compound  symmetry  case  theory  result
TaMg3N3  Cmcm, no. 63  (100) in-plane biaxial strain of -1%  PBEsol  average volume per atom 12.9 Å3/atom
ZnMnS2  P-4m2, no. 115  in the MnZnSe2 lattice  r2SCAN+rVV10  calculated E_gap 2.01 eV
AlZn2LiLa  Imm2, no. 44  in the LaPdZn2Al lattice  r2SCAN+D3(BJ)  mean density of states in a window of roughly ±0.2 eV centred on E_F 0.799 states/eV per atom
La2SrS2F4  I4/mmm, no. 139  (001) in-plane biaxial strain of -1%  r2SCAN+rVV10  E_strain 1.787 meV/atom; mean in-plane normal stress in the tension-positive convention -1.623 GPa